Simulation summary

| Compound | Symmetry | Case | Method | Remark | Result |
|---|---|---|---|---|---|
| anatase titanium dioxide | I4₁/amd | titanium–oxygen divacancy (Vac_Ti–Vac_O), charge -2, atom: O with 2 Ti at 1.82 Å, 2.0 Å from the defect | r2SCAN ΔSCF | such values missed their lab check; HSE06 may give another structure | O 1s binding energy shift with respect to the pristine bulk -0.58 eV; initial-state contribution to the O 1s core-level shift relative to the perfect crystal -0.45 eV; final-state contribution to the O 1s core-level shift relative to the perfect crystal -0.13 eV |
| gas-phase dissociative electron attachment e⁻ + InH2Ph → InH2⁻ + Ph | - | - | ωB97M-V//ωB97X-D3(BJ) | not checked against measurements | reaction threshold energy from thermochemistry at 0 K 1.86 eV |